Calculated properties

We ran RPBE//r2SCAN+rVV10 on the reaction Al* + 3 F* + 2 PMe3(g) → Al vacancy + AlF3(PMe3)2(g) at a top Al atom (originally bonded to 2 O and 2 F) on amorphous Al₂O₃ with 7.2 F/nm² (cell area 1.11 nm²) (remark: not checked against measurements; one patch of a glass that a learned potential made; the surface is metastable, as it has a lower form) and found that its energy of the overall reaction per atom removed is 0.15 eV.